[dielectric-dependent r2SCAN hybrid on r2SCAN geometries] InP (F-43m), P vacancy at the In core of the Lomer edge dislocation, Burgers vector 1/2⟨110⟩, line along ⟨110⟩, glide plane (001), core structure: 5/7 ring, one defect per 16.7 Å of line (remark: the same calculation in r2SCAN missed its lab check in Si; includes the potential of a charged line, which depends on the cell; the crystal between the cell's cores is strongly sheared): Eb to the dislocation (q = +1, Eb > 0 attractive) = 2.05 eV
[HSE06 on r2SCAN geometries] SiC (F-43m), Cr on Si's site at the C core of the Lomer edge dislocation, Burgers vector 1/2⟨110⟩, line along ⟨110⟩, glide plane (001), core structure: 5/7 ring, one defect per 12.3 Å of line (remark: the same calculation in r2SCAN missed its lab check in Si; the crystal between the cell's cores is strongly sheared): Eb to the dislocation (q = 0, Eb > 0 attractive) = 0.70 eV
[HSE06 on r2SCAN geometries] Si (Fd-3m), N on Si's site at the 90° Shockley partial, Burgers vector 1/6⟨112⟩, line along ⟨110⟩, glide plane (111), core structure: glide set, with the single-period reconstruction, one defect per 15.4 Å of line (remark: the same calculation in r2SCAN missed its lab check; the clean core has a lower form, which was corrected for): segregation energy to the dislocation with EF at VBM + 0.1 eV, sign chosen so that positive means attraction = 1.32 eV, segregation energy to the dislocation with EF at VBM + 0.98 eV, sign chosen so that positive means attraction = 1.64 eV
[HSE06 on r2SCAN geometries] AlN (No. 186), beryllium on the aluminum sublattice at a threading screw dislocation with b = [0001], screw dislocation, b = [0001], line parallel to b, lowest-energy core configuration found, 1 defect per 10.0 Å of dislocation length (remark: the same calculation in r2SCAN missed its lab check in Si): Eb to the dislocation (q = -1, Eb > 0 attractive) = 2.21 eV